DFT results

1. SiC2N4(110)/Cu2GeSe3(010) stack: r²SCAN+rVV10 ideal work of separation 0.276 J m-2, shortest interfacial contact distance 1.88 Å, interface dipole Δ 0.438 eV
2. MgTe2O5(001) with a Ca2Nb2O7(110) overlayer: r²SCAN+rVV10 with HSE06 band edges valence-band edge of Ca2Nb2O7 above that of MgTe2O5 -0.730 eV, conduction-band edge of Ca2Nb2O7 above that of MgTe2O5 -1.07 eV
3. Pm-3m NiAl(111) on R-3m Sr3P2O8(0001): r²SCAN+rVV10 (remark: this method failed a lab check: work of separation) ideal work of separation 0.617 J m-2
4. monoclinic HfZrO4(001) [ferroelectric hafnia (100)]/AlF3(01-12) stack: r²SCAN+rVV10 ideal work of separation 1.84 J m-2, shortest interfacial contact distance 1.83 Å, interface dipole Δ -1.57 eV